Crystal & Symmetry & System & Theory & Remark & Result \\
\hline
amorphous oxide of Ga and Zn in the atomic ratio 5:1 & - & O atom (bonded to 3 Ga; 3.09 Å from the defect) at interstitial H (charge -1; as a hydroxyl; nearest metals Ga at 2.4 Å, Ga at 2.5 Å, Ga at 2.9 Å, Ga at 3.0 Å and Ga at 3.2 Å) & r2SCAN & such values missed their lab check; a learned potential made the glass; metals trap two of the electrons; includes a lasting rearrangement of the glass & quadrupole coupling C_Q of ¹⁷O 5.85 MHz; field-gradient asymmetry η 0.13 \\
near-interface Ga dangling bond backed by three As, Al$_{2}$O$_{3}$ on In$_{0.5}$Ga$_{0.5}$As(110) & - & 1.2 Å into the In0.5Ga0.5As from interface 1, the upper (110) face of In0.5Ga0.5As against Al2O3, total charge 0, reaction: Ga-H → bare Ga + H in a nearby bond & r2SCAN + transition-state theory with a kT/h prefactor & one path at one site in one model; the bonds that change differ from those named; an end point may not be fully relaxed; not checked against measurements & log10 of the zero-point-corrected forward rate per second (at 125 °C) -4.5; log10 of the zero-point-corrected forward rate per second (at 400 °C) 2.8 \\
sapphire (aluminium oxide) & - & F-on-O substitution paired with interstitial H (F$_{O}$–H$_{i}$), spin-polarized, total moment 1 μB at charge state -1 and 0 μB at charge state -2, not the lowest-energy structure but a metastable one at charge state -1 & HSE06 & one charge is never the lowest (negative U); it has rearranged away from the named sites & transition level above valence band (-1/-2) 7.12 eV; transition level below conduction band (-1/-2) 0.99 eV \\
bare Ru(0001) & - & C atom (bonded to H, 2 C and Mo, and to Ru of the surface; C-C 1.47 Å, C-Mo 2.41 Å, C-surface Ru 2.25 Å) of intact adsorbed Mo(C6H6)2, coverage 0.99 per nm² & PBEsol ΔSCF on r2SCAN+rVV10 geometries & not checked against measurements; partly dissociated, with a bond stretched by over 18%; at best metastable, as a reacted form is lower & core-level C 1s binding-energy shift (relative to C bonded to H, 2 C and Mo in gaseous Mo(C6H6)2, after adding the adsorbate-free surface's work function) -0.44 eV \\
N_O point defect close to the interface of amorphous HfO$_{2}$ on amorphous InGaZn$_{4}$O$_{7}$ & - & a-HfO$_{2}$ side, 2.8 Å from interface 2, local coordination 3 Hf + 1 Zn & r2SCAN & one site in one model; includes a wider rearrangement of the stack; not converged with the cell's size; the same calculation in HSE06 missed its lab check & effective correlation energy U (charge +4) -0.01 eV; effective correlation energy U (charge +3) -0.43 eV; effective correlation energy U (charge +2) 0.34 eV; effective correlation energy U (charge +1) 0.34 eV; effective correlation energy U (charge 0) -0.37 eV \\
supported Ni2 cluster on low-cristobalite SiO$_{2}$(101) covered with OSiMe3 at 2.4 groups/nm² and OH at 2.4 groups/nm² & - & lowest-energy structure found, unreacted with the surface & HSE06+D3(BJ)//r2SCAN+rVV10 & the same calculation in r2SCAN+rVV10 missed its lab check; may include a change of the surface itself; an atom lies within the surface; rests on an intact structure that is metastable against reacting with the surface & binding energy per atom against isolated adatoms (positive if bound) 0.60 eV; energy to detach one atom as an isolated adatom 1.21 eV \\
single Pt adatom on Ta(110) with both in-plane lattice constants reduced by 1.5% & - & - & r2SCAN+rVV10 & - & distance to the nearest Ta atom (at its lowest site) 2.53 Å; height above the clean surface's outermost atom (at its lowest site) 1.87 Å; Bader charge (at its lowest site) -1.05 e; magnitude of its Hirshfeld spin moment (at its lowest site) 0.00 μB \\
added helium atom in amorphous Ti$_{35}$Al$_{15}$N$_{50}$ & - & avg. over cells, w/o tunneling & RPBE + harmonic transition-state theory on rescaled r2SCAN geometries and vibrations & not checked against measurements; the glass itself settled at a site, which makes this unsure; leaves out a cell with no converged saddle; for H in metallic glasses such barriers are mostly above the measured ones; a learned potential made the glass; may be off by several orders of magnitude & log10 of the diffusivity in m²/s (25 °C) -39.4; log10 of the diffusivity in m²/s (100 °C) -32.8; log10 of the diffusivity in m²/s (400 °C) -21.1 \\
the reaction HfHNF* → HfNF* + H* on Hf/N-terminated HfN(100) & - & - & optB88-vdW//rev-vdW-DF2 & the same calculation in rev-vdW-DF2 missed its lab check & activation barrier from the adsorbed reactant 0.97 eV \\
GeH$_{4}$/GaN(0001) with OH and H$_{2}$O on the top-layer Ga atoms in a 3:1 ratio & - & undissociated, 0.95 molecules/nm² & rev-vdW-DF2//r2SCAN+rVV10 & not checked against measurements; the slab has an unscreened polarization field; the surface is metastable, as it has a lower form & adsorption energy (negative if bound) -0.18 eV \\
W in place of Al at the Σ11 (113)[1$\bar{1}$0] symmetric tilt boundary of an L1_2 Al$_{3}$Sc bicrystal & - & Al substitutional site, 3.8 Å off the boundary plane, 1 solute/1.11 nm² & r2SCAN & not checked against measurements & segregation energy from a substitutional site in bulk Al3Sc (negative if bound) 0.03 eV \\
Co_n cluster (n = 6) on a clean wurtzite ZnO(10$\bar{1}$0) slab & - & unreacted adsorbed state & rev-vdW-DF2 & the same calculation in r2SCAN+rVV10 missed its lab check; a larger cell may hold a lower, longer shape; rests on an intact structure that is metastable against reacting with the surface; the flat form isn't level & energy of the heaped or upright form less the flat-lying form 0.03 eV \\
vanadium mononitride & P$\bar{6}$m2 & Ni diffusion via vacancies, on the V sublattice, in a pair with one V vacancy & RPBE on r2SCAN geometries & not checked against measurements; activation energies built on it missed their lab check & migration barrier (within the (001) plane) 2.11 eV; upper bound on the migration barrier (in all three dimensions) 2.70 eV; top of the highest hop in which the guest moves (above the lowest guest-vacancy pair) 1.72 eV \\
TiSi$_{2}$O$_{6}$ in the amorphous state & - & reaction Si-O + NH3 → Si-NH2 + H-O of one molecule with one Si-O bond, for one 1.64 Å Si–O bond chosen for a low-energy transition state, attacked Si bonded to 4 O, leaving O bonded to 1 Si and 1 Ti with a bond angle of 140° & rev-vdW-DF2 on r2SCAN+rVV10 geometries & barely checked against measurements; a learned potential made the glass; other bonds change too; probably about 0.2 eV too low, to judge by coupled cluster on molecules; the search is unsure in glasses with a metal; includes the molecule's move from another atom, where it may react more easily & activation barrier (from the molecule's lowest state beside the bond) 0.97 eV \\
zinc blende gallium(III) phosphide & F$\bar{4}$3m & O-on-P substitution paired with a Ga-site vacancy (OP–VGa), charge 0, spin 1, about C3v symmetry, nucleus: Ga with 4 P at 2.34 to 2.37 Å, 2.34 Å from the atom with the most spin, mean of 3 alike & PBEsol on HSE06 geometries & the isotropic part lacks core polarization & isotropic ⁶⁹Ga hyperfine coupling a -13.5 MHz; axial ⁶⁹Ga hyperfine coupling b (A∥ = a + 2b) 0.91 MHz \\
otherwise H-saturated Si(110) surface & - & band of the umbrella of GeH3 bonded to Ge (mixed with the umbrella of GeH3 bonded to Si; one mode per cell) at the reacting site after the step Ge2H6(g) → GeH3* + GeH3* (at two bonded surface atoms (bare Si and bare Ge)), 1.3 nm² supercell & r2SCAN+rVV10 & not checked against measurements; the product may have lower forms & infrared intensity (per cell, field normal to the surface) 6.5 km/mol \\